Formula  Space group  Case  Method  Result
ordered Ba₀.₅Sr₀.₅S₆  #5  -  MACE-MPA-0 (machine-learned potential)  highest zone-centre vibration of the computed cell 432.8 cm⁻¹; energy of mixing from BaS6 and SrS6 in the C2/c structure 1.623 meV/atom
AlB2-type ScB₂  -  F at the B position, substituted fraction x = 1/16  DFT (r2SCAN)  lattice constant a 3.167 Å; lattice constant c 3.607 Å; mean distance from the doped site to its 3 nearest neighbours 2.097 Å; change in volume per atom 3.890 %
Ti₄NO  #109  -  PBEsol+DMFT  largest lasting moment of a d shell in the paramagnet 0.106 μB; largest instantaneous moment of a d shell 1.583 μB; mass enhancement of the quasiparticles 1.206
Zr₃Mn₃Ge₂Si  -  (10-10) thin film, approximately 11 Å thick, indexed in the ordered unit cell, with Ga on the outermost Ge sites  DFT-PBEsol  density of states within about 0.2 eV of the Fermi level 0.916 states/eV per atom; spin polarisation near the Fermi level -11.82 %; largest spin moment on one atom 2.686 μB